First-principles data

r2SCAN+rVV10 gives a surface Ir atom (bonded to 9 Ir, and to Co of the adsorbate; 1.2 Å below the adsorbate-free surface's top heavy atom; one of 2 alike) beside reacted dicobalt hexacarbonyl tert-butylacetylene (split into C10H10Co2O4 (on Ir), CO (on Ir and O) and CO2 (with O from the slab, with no bond to the surface)) on Ir(111), with a quarter layer of O in fcc hollows (2×2) (coverage 0.98 per nm²) (remark: other products may be lower) a shortest bond length Ir-Ir of 2.66 Å, a longest bond length Ir-Ir of 2.73 Å and a bond length Ir-Co (to the adsorbate) of 3.02 Å.